According to r2SCAN+rVV10, half-Heusler NiVSb (at 2.5 GPa) has a volume per atom of 16.3 Å3/atom.
According to PET-OMAD-S (machine-learned potential), GaAl5N6 in P31m has a volume per atom of 10.6 Å3/atom.
According to WC, trigonal AlPt in P3m1 has a volume per atom of 15.2 Å3/atom.
At the DFT (PBEsol) level, trigonal Cd3STe2 in P-3m1 shows a volume per atom of 24.4 Å3/atom.
At the HSE06 hybrid DFT level, cubic SnIrSc in F-43m shows a volume per atom of 21.1 Å3/atom.
At the r2SCAN meta-GGA level, trigonal BiYCsH in P3m1 shows a volume per atom of 38.8 Å3/atom.
At the DFT (PBEsol) level, tetragonal Mg3Cu2Rh in P4/mmm shows a volume per atom of 14.9 Å3/atom.
At the r2SCAN+rVV10 level, orthorhombic InCdRh in Imma shows a volume per atom of 20.6 Å3/atom.
At the r2SCAN meta-GGA level, Al4CN2O in I-42m shows a volume per atom of 10.8 Å3/atom.
At the HISS level, monoclinic Ga2Ag2ScZr in C2/m shows a volume per atom of 18.5 Å3/atom.
According to r2SCAN meta-GGA, Mg2Ge4S3Se3 in Cm has a volume per atom of 21.1 Å3/atom.
At the HSE06 hybrid DFT level, monoclinic K2N2F in C2/m shows a volume per atom of 18.9 Å3/atom.
According to r2SCAN meta-GGA, orthorhombic SnTiSe4 in P2221 has a volume per atom of 30.5 Å3/atom.
At the DFT-LDA level, monoclinic GaCuSeS in Cc shows a volume per atom of 19.5 Å3/atom.
At the r2SCAN+SOC level, monoclinic BiCd2MgClI2 in Pm shows a volume per atom of 39.3 Å3/atom.
According to PET-MAD-S 1.6 (machine-learned potential), monoclinic In2AuAgZr8 in C2/m (+1% biaxial strain in the (001) plane) (remark: doubtful: it relaxed to a cell whose proportions differ from the given one's by over 8%) has a volume per atom of 21.6 Å3/atom.